Simulation summary

GGA-PBEsol gives OsGa3 (P42/mnm) (-2.4% biaxial strain in the (001) plane) an energy relative to the unstrained cell of 15.59 meV/atom and a mean in-plane stress, positive in tension of -6.127 GPa.
r²SCAN predicts that BaPdBi2 (Cmcm) has a volume of 31.2 Å³/atom.